Simulation summary

When Y2Zr2O7 (Ama2) is calculated with HSE06, the ion-clamped dielectric constant is 4.10, the frequency of the lowest-lying optic mode at the zone centre is 72 1/cm and the highest zone-centre phonon wavenumber with the longitudinal-optical (LO) correction is 804 1/cm.
We ran r2SCAN on the (211) surface of Ni2B (I4/mcm) (slab: large) and found that its H adsorption energy (r2SCAN) is -0.68 eV, its Cl adsorption energy (r2SCAN) is -1.36 eV and its difference in adsorption energies (H minus Cl) at the r²SCAN level is 0.68 eV.
When Ba2SrLa2Cu2Ti3O15 (Pma2, orthorhombic) is calculated with r2SCAN+U (remark: the crystal is unstable), the decomposition energy per O2 released is 0.72 eV per molecule.
We ran r2SCAN on Zr5C4 (R-3m) and found that its ρ is 6.39 g/cm3, its energy relative to competing phases is 51 meV atom⁻¹, its cohesive energy is 7.45 eV/atom and its total DOS at the Fermi energy is 0.36 per eV per atom.
We ran r2SCAN+rVV10 on the (100) surface plane of Tl4SeCl2 (I-42d, tetragonal) and found that its surface energy σ is 0.29 J m⁻².
When NiAu7 (Fm-3m, cubic) is calculated with revTPSS, the average volume per atom is 16.2 Å^3/atom.
We ran r2SCAN on gadolinium oxycarbonate (Pbcn, orthorhombic) and found that its ρ is 6.96 g/cm3 and its cohesive energy is 6.69 eV/atom.
When La11Cr4ThN20 (P4, tetragonal) is calculated with PBEsol, the ρ is 7.26 g/cm3, the energy relative to competing phases is 2 meV atom⁻¹ and the total DOS at the Fermi energy is 0.20 per eV per atom.